formula; system; functional; remark; quadrupole coupling C_Q of ¹¹⁵In [MHz]; field-gradient asymmetry η
InGaZnO4 in the amorphous phase; "In atom (bonded to 5 O; to 6 O without the defect; 2.42 Å from the defect) at an O vacancy (charge +2; the missing O was bonded to 1 In, 1 Ga and 2 Zn; nearest metals Ga at 2.0 Å, Zn at 2.1 Å, Zn at 2.2 Å, In at 2.4 Å and Ga at 3.5 Å)"; DFT-r2SCAN; "such values missed their lab check, which had only other elements; a learned potential made the glass"; 249; 0.29